When the (110) face of chalcopyrite CuInSe2 (film thickness 8.3 Å) is calculated with PET-OMat-S (machine-learned potential), the surface energy σ is 0.32 J m⁻².

We ran MACE-MPA-0 (machine-learned potential) on the (100) face of SiZr2 [I4/mcm, #140] (film thickness 9.8 Å) and found that its surface energy σ is 2.21 J m⁻².

When the (11-20) face of InN2Sc [R-3m, #166] (film thickness 6.6 Å) is calculated with PET-OMat-S (machine-learned potential), the surface energy σ is 1.80 J m⁻².

When the (10-10) surface of Hf2TiN3 [P-3m1] (8.1 Å film) is calculated with GGA-PBE (remark: doubtful: it includes the strain energy of another functional's geometry), the surface energy σ is 2.73 J m⁻².

Measurements on GaP (F-43m) find a surface energy of 2.6 J/m² (single crystal, (100) face, indentation bend fracture). We ran PET-OMat-S (machine-learned potential) on the (10-10) surface of wurtzite GaP [P63mc] (10.1 Å film) and found that its surface energy σ is 0.64 J m⁻².

In experiments on Al (Fm-3m), the mean surface energy is 0.98 J/m² (crystal-vapor). We ran MS2 on the (10-10) face of hcp Al [P6_3/mmc, #194] (film thickness 12.4 Å) (remark: doubtful: it includes the strain energy of another functional's geometry) and found that its surface energy σ is 1.01 J m⁻².

When the (010) face of HfO4Sn [Cmmm, #65] (film thickness 6.9 Å) is calculated with MACE-MPA-0 (machine-learned potential), the surface energy σ is 0.92 J m⁻².

We ran r²SCAN on the (10-10) face of HfN [P6_3/mmc, #194] (film thickness 10.9 Å) (remark: doubtful: it includes the strain energy of another functional's geometry) and found that its surface energy σ is 2.25 J m⁻².

When the (110) surface of BeCo2Si [Fm-3m] (5.6 Å film) is calculated with LDA (remark: doubtful: it includes the strain energy of another functional's geometry), the surface energy σ is 2.81 J m⁻².

When the (010) surface of BaPSe3 [P21/c] (8.1 Å film) is calculated with GGA-PBEsol (remark: doubtful: it includes the strain energy of another functional's geometry), the surface energy σ is 0.42 J m⁻².

When the (100) face of GeMn2Si [P2_1, #4] (film thickness 4.6 Å) is calculated with LDA (remark: doubtful: it includes the strain energy of another functional's geometry), the surface energy σ is 2.13 J m⁻².

When the (110) face of AgNi [Pm-3m, #221] (film thickness 8.5 Å) is calculated with EAM (force field), the surface energy σ is 1.06 J m⁻².

We ran SevenNet-l3i5 (machine-learned potential) on the (11-20) face of anti-CdI2-type OTi2 (film thickness 8.9 Å) and found that its surface energy σ is 1.40 J m⁻².

When the (100) face of NbTa [Cmmm, #65] (film thickness 6.5 Å) is calculated with GGA-PBEsol, the surface energy σ is 2.93 J m⁻².

When the (010) face of M'-O4TaY (film thickness 16.6 Å) is calculated with PET-OMAD-S (machine-learned potential), the surface energy σ is 0.75 J m⁻².

We ran GGA-PBEsol on the (11-20) face of layered LiNbO2 (film thickness 5.8 Å) and found that its surface energy σ is 2.39 J m⁻².